Simulation summary

- Mg5ZnO6 (space group Cm): LDA hole mass (harmonic mean over directions) 2.453 m_e
- AsFeO3 (space group R3m), +4.5% shear strain between [1-100] and [0001]: PBE hole mass (harmonic mean over directions) 1.345 m_e, largest spin moment on one atom 3.758 μB, energy relative to the unstrained cell 0.769 meV/atom, shear stress 0.431 GPa
- ordered Sn<sub>0.5</sub>Ge<sub>0.5</sub>O<sub>2</sub> (space group Cmmm), biaxial ε<sub>∥</sub> = +1.5%, (010) plane: PBEsol (remark: doubtful: the gap is so narrow that the bands may be inverted) hole mass (harmonic mean over directions) 1.403 m_e
- Zn4SSeTe2 (space group P3m1): MS2 hole mass (harmonic mean over directions) 0.305 m_e
- ordered AlP<sub>0.5</sub>As<sub>0.5</sub> (space group F-43m): PBEsol hole mass (harmonic mean over directions) 0.281 m_e
- Ge<sub>8</sub>SSe<sub>4</sub>Te<sub>3</sub> (space group Pm): r2SCAN hole mass (harmonic mean over directions) 0.261 m_e
- In<sub>2</sub>Ba<sub>3</sub>O<sub>6</sub> (space group I4/mmm), biaxial ε<sub>∥</sub> = -0.8%, (100) plane: PBE hole mass (harmonic mean over directions) 1.042 m_e, energy relative to the unstrained cell 0.725 meV/atom, mean in-plane stress, positive in tension -0.848 GPa
- barium zirconium oxide (BaZrO<sub>3</sub>) (space group I4/m): PBE hole mass (harmonic mean over directions) 2.385 m_e
- Li2W2O7 (space group P-1), -1% biaxial strain in the (001) plane: optB88-vdW (remark: doubtful) hole mass (harmonic mean over directions) 5.189 m_e
- Na2S (space group P63/mmc), at 8 GPa: WC hole mass (harmonic mean over directions) 0.541 m_e
- ScGe<sub>2</sub>SbS<sub>5</sub> (space group P3m1), biaxial ε<sub>∥</sub> = +2%, (0001) plane: LDA hole mass (harmonic mean over directions) 0.487 m_e
- La3LuO6 (space group Cm): BLYP+D3(BJ)-ATM (remark: doubtful) hole mass (harmonic mean over directions) 2.938 m_e